First-principles data

According to PBEsol, the Ir-Ni-Cu-Ag compound IrNi6Cu3Ag2 [Immm] has a formation energy from the elements of 0.19 eV per atom.

At the HSE06 level, the (010) surface plane of hafnium oxide Hf2O [Pnnm] (8.5 Å film) shows a density of states N(E) averaged over approximately EF ± 0.2 eV of 0.675 states/eV per atom.

At the PBEsol level, La2AgSi2 [C2/m] shows a calculated Eg of 0.00 eV.

According to PBEsol, a thin (001)-oriented layer of magnesium zirconium nitride MgZrN2 (about 11 Å thick ({11-20} on the underlying hexagonal axes), with Cu for the outermost Mg) has a density of states N(E) averaged over approximately EF ± 0.2 eV of 0.059 states/eV per atom.

According to HSE06+D3, a two-dimensional (2D) nanosheet of MoWSSe3 [P2/m] (2 layers) has an electron affinity χ of 3.93 eV.

At the r²SCAN level, the (10-10) surface plane of Pt-Ni-Al compound Pt2NiAl4 [R-3m] (4.8 Å film) shows a mean distance to the closest neighbouring atom of 2.444 angstrom, an extent of the slab's atomic coordinates along the surface normal of 3.580 angstrom and a smallest interatomic separation of 2.392 angstrom.

According to HSE06, Ga-site Pb (site 1 of 2) in Ga2MnS2Se2 [C2] (1 in 10) has a calculated largest spacing between adjacent energy levels near the Fermi level of 1.347 eV, a calculated energy gap between occupied and unoccupied states of 0.913 eV, a total spin moment ms of the cell of 24 Bohr magnetons and a max. atomic spin moment ms of 4.477 Bohr magnetons.

According to HSE06, Si-site Sb in Ti3C2Si [P63/mmc] (1 in 8) (remark: doubtful: it includes the strain energy of another functional's geometry) has a substitution energy of 0.48 eV.